When niobium nitride (NbN) [Fm-3m, no. 225] (biaxial tension, εxx = εyy, σzz = 0, z ⊥ (100)) is calculated with r2SCAN (remark: in r2SCAN the structure is unstable, or nearly so, even before it's strained), the d(Nb–N) of the most stretched bond at biaxial strain ε = 10% is 2.426 angstrom, the d(Nb–N) of the most stretched bond at biaxial strain ε = 12% is 2.470 angstrom, the d(Nb–N) of the most stretched bond at biaxial strain ε = 14% is 2.514 angstrom, the d(Nb–N) of the most stretched bond at biaxial strain ε = 16% is 2.558 angstrom and the d(Nb–N) of the most stretched bond at biaxial strain ε = 18% is 2.603 angstrom.